With HSE06, we obtain for nitrogen vacancy near the interface of (1-100)-oriented GaN with Si<sub>3</sub>N<sub>4</sub> (d<sub>int</sub> = 0.5 Å in GaN (interface #2), 1NN shell: 3 Ga, 1 Si) (remark: one site in one model) a net spin moment (charge state 0) of 1 μB, a shortest distance across the vacancy, Si-Ga (charge state 0) of 2.90 Å and a largest Hirshfeld spin of one atom, on Ga (charge state 0) of 0.19 μB.
Calculations on a Ga dangling bond (backed by three N) with Si in place of the Ga near the interface of SiO2 on the polar faces of Al0.25Ga0.75N (0.5 Å into the Al0.25Ga0.75N from interface 1, the metal face, (0001), of Al0.25Ga0.75N against SiO2) with HSE06 (remark: one site in one model; the defect moves or rebonds away from this site) yield a net spin moment (charge state -2) of 0.00 μB, a length of the Si atom's shortest bond, to N (charge state -2) of 1.814 Å and an intrinsic atomic orbital (IAO) charge of the Si atom (charge state -2) of 0.72 e.
With HSE06, we obtain for interstitial O atom in the vicinity of the a-Al<sub>2</sub>O<sub>3</sub>/a-InGa<sub>3</sub>Zn<sub>2</sub>O<sub>8</sub> interface (host a-InGa<sub>3</sub>Zn<sub>2</sub>O<sub>8</sub>, depth from interface 1: 0.2 Å, bonded neighbors: 1 O at q = +2, 2 Ga and 2 Zn at q = -2) (remark: one site in one model) a net spin moment (charge state +2) of 2 μB, a length of the O atom's shortest bond, to O (charge state +2) of 1.195 Å, an intrinsic atomic orbital (IAO) charge of the O atom (charge state +2) of 0.09 e and a largest Hirshfeld spin of one atom, on O (charge state +2) of 0.97 μB.
With HSE06, we obtain for Si on Hf's site near the interface of monoclinic HfO2(001) on amorphous SiO2 (0.4 Å into the monoclinic HfO2 from interface 2, at a site bonded to 7 O) (remark: one site in one model) a net spin moment (charge state +1) of 1 μB, a length of the Si atom's shortest bond, to O (charge state +1) of 1.587 Å, an intrinsic atomic orbital (IAO) charge of the Si atom (charge state +1) of 1.76 e and a largest Hirshfeld spin of one atom, on O (charge state +1) of 0.75 μB.
With HSE06, we obtain for interstitial H near the interface of SiO2 on Si0.75Ge0.25(110) strained to Si (0.3 Å into the Si0.75Ge0.25 from interface 1, bonded to 2 Si at charge +1, bonded to 1 Si at charge -1) (remark: one site in one model) a net spin moment (charge state -1) of 0.00 μB, a length of the H atom's shortest bond, to Si (charge state -1) of 1.547 Å and an intrinsic atomic orbital (IAO) charge of the H atom (charge state -1) of -0.21 e.
Calculations on C interstitial near the interface of SiO<sub>2</sub> on both c-plane faces of 4H-SiC (model no. 3) (1.5 Å into the 4H-SiC from interface 1, the Si face, (0001), of 4H-SiC against SiO<sub>2</sub>, bonded to 2 C + 1 Si at charge +2, bonded to 1 C + 3 Si at charge -2) with HSE06 (remark: one site in one model) yield a net spin moment (charge state 0) of 2 μB, a length of the C atom's shortest bond, to C (charge state 0) of 1.401 Å, an intrinsic atomic orbital (IAO) charge of the C atom (charge state 0) of -0.61 e and a largest Hirshfeld spin of one atom, on C (charge state 0) of 0.58 μB.
With RPBE-D3(0) on r2SCAN+rVV10 geometries, we obtain for one B guest atom on free-standing monolayer 1H-WSe<sub>2</sub> with a top-and-bottom pair of V_Se (closest possible) (transition-state structure for through-plane transport) (remark: bonds of the sheet break open) a net spin moment of 1 μB.
Calculations on an As vacancy near the interface of pseudomorphic In0.5Ga0.5As on InP(001) (6.6 Å into the In0.5Ga0.5As from interface 1, at a site bonded to 2 Ga + 2 In) with HSE06 (remark: one site in one model) yield a net spin moment (charge state +1) of 0.00 μB and a shortest distance across the vacancy, In-In (charge state +1) of 3.06 Å.
With HSE06+D3(BJ), we obtain for interstitial hydrogen near the interface between amorphous HfO<sub>2</sub> and monolayer WSe<sub>2</sub> (on the a-HfO<sub>2</sub> side, 5.6 Å from interface 2, bonds: 1 O at charge +1, 3 Hf at charge -1) (remark: one site in one model) a net spin moment (charge state -1) of 0.00 μB, a length of the H atom's shortest bond, to Hf (charge state -1) of 2.142 Å and an intrinsic atomic orbital (IAO) charge of the H atom (charge state -1) of -0.31 e.
With HSE06, we obtain for an O vacancy with added H near the interface of Al2O3 on Al0.25Ga0.75N(0001) (0.8 Å into the amorphous Al2O3 from interface 1, the Ga face, (0001), of Al0.25Ga0.75N against Al2O3) (remark: one site in one model; the passivant doesn't stay bonded at the defect) a net spin moment (charge state +3) of 0.00 μB, a length of the H atom's shortest bond, to O (charge state +3) of 0.967 Å and an intrinsic atomic orbital (IAO) charge of the H atom (charge state +3) of 0.40 e.
Calculations on interstitial O atom in the vicinity of the a-HfO<sub>2</sub>/a-InGaZn<sub>4</sub>O<sub>7</sub> interface (host a-InGaZn<sub>4</sub>O<sub>7</sub>, depth from interface 2: 1.0 Å, bonded neighbors: 2 O at q = +2, 2 Hf and 1 Zn at q = -2) with HSE06 (remark: one site in one model; its depth differs with its charge) yield a net spin moment (charge state -2) of 0.00 μB, a length of the O atom's shortest bond, to Zn (charge state -2) of 1.943 Å and an intrinsic atomic orbital (IAO) charge of the O atom (charge state -2) of -0.87 e.
With HSE06, we obtain for V_Ga near the interface of Al<sub>2</sub>O<sub>3</sub> with the (110) face of In<sub>0.5</sub>Ga<sub>0.5</sub>As (site 1.0 Å inside In<sub>0.5</sub>Ga<sub>0.5</sub>As from interface 1, where the upper (110) face of In<sub>0.5</sub>Ga<sub>0.5</sub>As meets Al<sub>2</sub>O<sub>3</sub>, with 3 As and 1 O nearest neighbours) (remark: one site in one model) a net spin moment (charge state -1) of 0.00 μB and a shortest distance across the vacancy, O-As (charge state -1) of 3.17 Å.
With rev-vdW-DF2 on r2SCAN+rVV10 geometries, we obtain for an isolated O<sub>2</sub> molecule on unsupported graphene with a V<sub>6</sub> pore (one hexagon removed) terminated by 6 H atoms, one per edge atom (transition-state structure for through-plane transport) a net spin moment of 1.8 μB.
With HSE06, we obtain for a Ga vacancy near the interface of SiO2 on GaN(1-100) (0.6 Å into the GaN from interface 2, at a site bonded to 3 N + 1 O) (remark: one site in one model; the carrier is trapped on other atoms nearby) a net spin moment (charge state +1) of 0.00 μB and a shortest distance across the vacancy, N-N (charge state +1) of 1.09 Å.
With HSE06, we obtain for an O vacancy with added H near the interface of amorphous Al2O3 on β-Ga2O3(-201) (5.0 Å into the amorphous Al2O3 from interface 1) (remark: one site in one model) a net spin moment (charge state +1) of 0.00 μB, a length of the H atom's shortest bond, to Al (charge state +1) of 1.654 Å and an intrinsic atomic orbital (IAO) charge of the H atom (charge state +1) of -0.24 e.
With HSE06, we obtain for H-decorated B_Si near the (001) Si–Si<sub>3</sub>N<sub>4</sub> interface (d<sub>int</sub> = 9.3 Å (in Si, from interface #1)) (remark: one site in one model) a net spin moment (charge state 0) of 0.00 μB.
Calculations on oxygen vacancy (V_O) close to the interface between amorphous ZrO<sub>2</sub> and amorphous Al<sub>2</sub>O<sub>3</sub> (z = 3.2 Å into a-ZrO<sub>2</sub> (z = 0 at interface 1), bonding neighbors: 3 Zr) with HSE06 (remark: one site in one model) yield a net spin moment (charge state 0) of 0.00 μB and a shortest distance across the vacancy, Zr-Zr (charge state 0) of 3.45 Å.
With HSE06, we obtain for an O vacancy near the interface of Hf0.5Zr0.5O2/SiO2 on Si(001) (1.7 Å into the amorphous Hf0.5Zr0.5O2 from interface 2, the first interface of SiO2 with Hf0.5Zr0.5O2, at a site bonded to 3 Hf) (remark: one site in one model) a net spin moment (charge state +2) of 0.00 μB and a shortest distance across the vacancy, Hf-Hf (charge state +2) of 3.59 Å.
With HSE06, we obtain for the germanium interstitial (Ge_i) in the vicinity of the interface between HfO<sub>2</sub>/SiO<sub>2</sub> and Si<sub>0.75</sub>Ge<sub>0.25</sub>(001) coherently strained to silicon (0.3 Å into the Si0.75Ge0.25 from interface 4, the lower (001) face of Si0.75Ge0.25 against SiO2, bonded to 3 Ge + 2 Si at charge +2, bonded to 1 Ge + 1 H + 1 Si at charge -1) (remark: one site in one model) a net spin moment (charge state +2) of 0.00 μB, a length of the Ge atom's shortest bond, to Si (charge state +2) of 2.636 Å and an intrinsic atomic orbital (IAO) charge of the Ge atom (charge state +2) of 0.40 e.
Calculations on interstitial H atom in the vicinity of the a-Al<sub>2</sub>O<sub>3</sub>/a-Si<sub>3</sub>N<sub>4</sub> interface (on the a-Si<sub>3</sub>N<sub>4</sub> side, 4.0 Å from interface 2, bonds to N: 1 at charge +1, 1 at charge -1) with HSE06 (remark: one site in one model; the H stays a proton, with its electrons on the stack's own atoms) yield a net spin moment (charge state 0) of 1 μB, a length of the H atom's shortest bond, to N (charge state 0) of 1.013 Å, an intrinsic atomic orbital (IAO) charge of the H atom (charge state 0) of 0.31 e and a largest Hirshfeld spin of one atom, on N (charge state 0) of 0.71 μB.
With HSE06, we obtain for missing O atom with H added, near the boundary of amorphous HfO<sub>2</sub> on amorphous Al<sub>2</sub>O<sub>3</sub> (distance from interface 1 into the amorphous Al<sub>2</sub>O<sub>3</sub>: 0.9 Å) (remark: one site in one model; the passivant doesn't stay bonded at the defect; its depth differs with its charge) a net spin moment (charge state +3) of 0.00 μB, a length of the H atom's shortest bond, to O (charge state +3) of 0.960 Å and an intrinsic atomic orbital (IAO) charge of the H atom (charge state +3) of 0.37 e.
With HSE06, we obtain for the oxygen vacancy with an added chlorine atom near the interface of orthorhombic Hf<sub>0.5</sub>Zr<sub>0.5</sub>O<sub>2</sub>(100) deposited on amorphous Al<sub>2</sub>O<sub>3</sub> (distance from interface 1 into the amorphous Al<sub>2</sub>O<sub>3</sub>: 0.0 Å) (remark: one site in one model) a net spin moment (charge state -3) of 0.00 μB, a length of the Cl atom's shortest bond, to Al (charge state -3) of 2.319 Å and an intrinsic atomic orbital (IAO) charge of the Cl atom (charge state -3) of 0.02 e.
Calculations on C_O with added H near the a-SiO<sub>2</sub>/a-InGaZnO<sub>4</sub> interface (distance from interface 2 into the amorphous InGaZnO<sub>4</sub>: 6.4 Å) with HSE06 (remark: one site in one model) yield a net spin moment (charge state +5) of 0.00 μB.
Calculations on S_O near the a-Al<sub>2</sub>O<sub>3</sub>/monolayer MoS<sub>2</sub> interface (z = 3.6 Å into a-Al<sub>2</sub>O<sub>3</sub> (z = 0 at interface 1), bonding neighbors: 3 Al) with HSE06+D3(BJ) (remark: one site in one model) yield a net spin moment (charge state +1) of 1 μB, a length of the S atom's shortest bond, to Al (charge state +1) of 2.252 Å, an intrinsic atomic orbital (IAO) charge of the S atom (charge state +1) of -0.19 e and a largest Hirshfeld spin of one atom, on S (charge state +1) of 0.53 μB.